Calculated properties

[r²SCAN+rVV10] SrPb3Se4 [#139]: electron density of states mass = 0.33 m_e, effective density of conduction states at 300 K = 4.8e+18 per cm³, distance to the next conduction band = 0.06 eV, hole mass = 0.17 m_e, hole density of states mass = 0.25 m_e, effective density of valence states at 300 K = 3.1e+18 per cm³
[r²SCAN+rVV10] Sr2SbCl [#141]: electron density of states mass = 0.84 m_e, effective density of conduction states at 300 K = 1.9e+19 per cm³, distance to the next conduction band = 0.00 eV, hole mass = 0.41 m_e, hole density of states mass = 0.63 m_e, effective density of valence states at 300 K = 1.3e+19 per cm³
[r2SCAN meta-GGA] LaC2AtO6 [#15]: electron density of states mass = 7.2 m_e, effective density of conduction states at 300 K = 4.8e+20 per cm³, distance to the next conduction band = 0.09 eV, hole mass = 4.5 m_e, hole density of states mass = 9.5 m_e, effective density of valence states at 300 K = 7.4e+20 per cm³
[r2SCAN meta-GGA] YZr5O12 [#1]: electron density of states mass = 5.7 m_e, effective density of conduction states at 300 K = 3.4e+20 per cm³, distance to the next conduction band of its spin = 3.27 eV, distance to the conduction bottom of the other spin = 3.35 eV, hole mass = 4.0 m_e, hole density of states mass = 3.0 m_e
[r²SCAN+rVV10] NaPu2Cl6 [P42/mnm]: electron density of states mass = 13 m_e, effective density of conduction states at 300 K = 1.2e+21 per cm³, distance to the next conduction band of its spin = 0.00 eV, distance to the conduction bottom of the other spin = 1.68 eV, hole density of states mass = 20 m_e, effective density of valence states at 300 K = 2.2e+21 per cm³
[r²SCAN+U] 2H-BaCoO3 [P63/mmc]: electron density of states mass = 21 m_e, effective density of conduction states at 300 K = 2.4e+21 per cm³, distance to the next conduction band of its spin = 0.00 eV, distance to the conduction bottom of the other spin = 0.27 eV, hole mass = 2.3 m_e, hole density of states mass = 1.9 m_e
[r2SCAN meta-GGA] Pa2S5 [#15]: electron density of states mass = 8.9 m_e, effective density of conduction states at 300 K = 6.7e+20 per cm³, distance to the next conduction band = 0.00 eV, hole mass = 0.36 m_e, hole density of states mass = 0.40 m_e, effective density of valence states at 300 K = 6.3e+18 per cm³
[r2SCAN meta-GGA] LaIrSe3 [#62]: electron density of states mass = 0.74 m_e, effective density of conduction states at 300 K = 1.6e+19 per cm³, distance to the next conduction band = 0.17 eV, hole mass = 0.99 m_e, hole density of states mass = 2.2 m_e, effective density of valence states at 300 K = 8e+19 per cm³
[r²SCAN+U] Mn5O8 [#12]: electron density of states mass = 2.1 m_e, effective density of conduction states at 300 K = 7.7e+19 per cm³, distance to the next conduction band of its spin = 0.06 eV, distance to the conduction bottom of the other spin = 0.65 eV, hole mass = 2.5 m_e, hole density of states mass = 2.9 m_e
[r²SCAN+rVV10] Ba4BiSbO [Cmcm]: electron density of states mass = 0.29 m_e, effective density of conduction states at 300 K = 3.8e+18 per cm³, distance to the next conduction band = 0.38 eV, hole mass = 0.38 m_e, hole density of states mass = 1.1 m_e, effective density of valence states at 300 K = 2.7e+19 per cm³
[r²SCAN+rVV10] C30H22Fe2N4O4 [#2]: electron density of states mass = 15 m_e, effective density of conduction states at 300 K = 1.4e+21 per cm³, distance to the next conduction band = 0.00 eV, hole density of states mass = 28 m_e, effective density of valence states at 300 K = 3.7e+21 per cm³, distance to the next valence band = 0.01 eV
[r²SCAN+rVV10] C6H3N3O9 [P21]: electron density of states mass = 6.8 m_e, effective density of conduction states at 300 K = 4.5e+20 per cm³, distance to the next conduction band = 0.03 eV, hole mass = 2.9 m_e, hole density of states mass = 4.5 m_e, effective density of valence states at 300 K = 2.4e+20 per cm³
[r2SCAN meta-GGA] Sr2CaIrO6 [Fm-3m]: electron density of states mass = 1.5 m_e, effective density of conduction states at 300 K = 4.5e+19 per cm³, distance to the next conduction band of its spin = 0.58 eV, hole mass = 1.9 m_e, hole density of states mass = 3.1 m_e, effective density of valence states at 300 K = 1.4e+20 per cm³
[r²SCAN+rVV10] Mg(N3)2·6H2O [#69]: electron density of states mass = 4.0 m_e, effective density of conduction states at 300 K = 2e+20 per cm³, distance to the next conduction band = 0.09 eV, hole mass = 6.2 m_e, hole density of states mass = 7.6 m_e, effective density of valence states at 300 K = 5.2e+20 per cm³
[r²SCAN+rVV10] Rb2NdBiS4 [#10]: electron density of states mass = 0.66 m_e, effective density of conduction states at 300 K = 1.3e+19 per cm³, distance to the next conduction band = 0.37 eV, hole mass = 0.81 m_e, hole density of states mass = 1.3 m_e, effective density of valence states at 300 K = 3.6e+19 per cm³
[r²SCAN+rVV10] NaErMgCl6 [#163]: electron density of states mass = 7.5 m_e, effective density of conduction states at 300 K = 5.2e+20 per cm³, distance to the next conduction band = 0.00 eV, hole mass = 3.0 m_e, hole density of states mass = 7.1 m_e, effective density of valence states at 300 K = 4.7e+20 per cm³
[r2SCAN meta-GGA] LiSr2BiO [#123]: electron density of states mass = 0.18 m_e, effective density of conduction states at 300 K = 2e+18 per cm³, distance to the next conduction band = 1.39 eV, hole mass = 0.14 m_e, hole density of states mass = 0.25 m_e, effective density of valence states at 300 K = 3.2e+18 per cm³
[r²SCAN+rVV10] C7H9N3O4 [#2]: electron density of states mass = 5.3 m_e, effective density of conduction states at 300 K = 3.1e+20 per cm³, distance to the next conduction band = 0.12 eV, hole mass = 5.2 m_e, hole density of states mass = 6.4 m_e, effective density of valence states at 300 K = 4.1e+20 per cm³
[r2SCAN meta-GGA] stannite-type Cu2MgSnSe4: electron density of states mass = 0.070 m_e, effective density of conduction states at 300 K = 4.6e+17 per cm³, distance to the next conduction band = 1.70 eV, hole mass = 0.77 m_e, hole density of states mass = 1.8 m_e, effective density of valence states at 300 K = 6e+19 per cm³
[r²SCAN+rVV10] KAgLa2Br8 [#10]: electron density of states mass = 10 m_e, effective density of conduction states at 300 K = 8.3e+20 per cm³, distance to the next conduction band = 0.08 eV, hole mass = 2.3 m_e, hole density of states mass = 5.3 m_e, effective density of valence states at 300 K = 3.1e+20 per cm³
[r²SCAN+rVV10] Tl2MnSiS4 [#15]: electron density of states mass = 3.0 m_e, effective density of conduction states at 300 K = 1.3e+20 per cm³, distance to the next conduction band of its spin = 0.00 eV, hole mass = 4.0 m_e, hole density of states mass = 6.0 m_e, effective density of valence states at 300 K = 3.7e+20 per cm³
[r²SCAN+U+rVV10] Tl2CuVCl6 [#164]: electron density of states mass = 1.1 m_e, effective density of conduction states at 300 K = 3e+19 per cm³, distance to the next conduction band of its spin = 1.80 eV, distance to the conduction bottom of the other spin = 1.36 eV, hole mass = 12 m_e, hole density of states mass = 12 m_e
[r²SCAN+rVV10] Rb3PmHo2Se6 [C2/m]: electron density of states mass = 1.3 m_e, effective density of conduction states at 300 K = 3.8e+19 per cm³, distance to the next conduction band = 0.34 eV, hole mass = 0.73 m_e, hole density of states mass = 1.4 m_e, effective density of valence states at 300 K = 4.2e+19 per cm³
[r²SCAN+rVV10] Cs2PdSb2 [#63]: electron density of states mass = 1.8 m_e, effective density of conduction states at 300 K = 5.8e+19 per cm³, distance to the next conduction band = 0.19 eV, hole mass = 1.5 m_e, hole density of states mass = 3.6 m_e, effective density of valence states at 300 K = 1.7e+20 per cm³
[r2SCAN meta-GGA] EuClF [#129]: electron density of states mass = 0.43 m_e, effective density of conduction states at 300 K = 7.1e+18 per cm³, distance to the next conduction band of its spin = 0.72 eV, distance to the conduction bottom of the other spin = 0.32 eV, distance to the next valence band of its spin = 0.00 eV
[r²SCAN+rVV10] AsS2 [#4]: electron density of states mass = 0.92 m_e, effective density of conduction states at 300 K = 2.2e+19 per cm³, distance to the next conduction band = 0.35 eV, hole mass = 0.96 m_e, hole density of states mass = 1.3 m_e, effective density of valence states at 300 K = 3.6e+19 per cm³
[r²SCAN+U+rVV10] Rb3NaFe2Cl8 [C2/m]: electron density of states mass = 10 m_e, effective density of conduction states at 300 K = 8.1e+20 per cm³, distance to the next conduction band of its spin = 0.00 eV, hole mass = 29 m_e, hole density of states mass = 11 m_e, effective density of valence states at 300 K = 9.7e+20 per cm³
[r²SCAN+U] RbMn3FeO8 [#8]: electron density of states mass = 7.7 m_e, effective density of conduction states at 300 K = 5.4e+20 per cm³, distance to the next conduction band of its spin = 0.02 eV, hole mass = 6.8 m_e, hole density of states mass = 8.6 m_e, effective density of valence states at 300 K = 6.3e+20 per cm³
[r2SCAN meta-GGA] villiaumite (NaF): electron density of states mass = 0.57 m_e, effective density of conduction states at 300 K = 1.1e+19 per cm³, hole mass = 6.6 m_e, hole density of states mass = 13 m_e, effective density of valence states at 300 K = 1.1e+21 per cm³, distance to the next valence band = 0.00 eV
[r²SCAN+U] Li3NiIn2O6 [#12]: electron density of states mass = 4.5 m_e, effective density of conduction states at 300 K = 2.4e+20 per cm³, distance to the next conduction band of its spin = 1.62 eV, hole mass = 2.3 m_e, hole density of states mass = 3.7 m_e, effective density of valence states at 300 K = 1.8e+20 per cm³
[r²SCAN+U] LiMnP2O7 [#5]: electron density of states mass = 2.7 m_e, effective density of conduction states at 300 K = 1.1e+20 per cm³, distance to the next conduction band of its spin = 2.53 eV, hole mass = 6.4 m_e, hole density of states mass = 8.8 m_e, effective density of valence states at 300 K = 6.5e+20 per cm³
[r²SCAN+rVV10] Cd3Te2Se [#9]: electron density of states mass = 0.093 m_e, effective density of conduction states at 300 K = 7.2e+17 per cm³, distance to the next conduction band = 1.15 eV, hole mass = 0.65 m_e, hole density of states mass = 1.1 m_e, effective density of valence states at 300 K = 3e+19 per cm³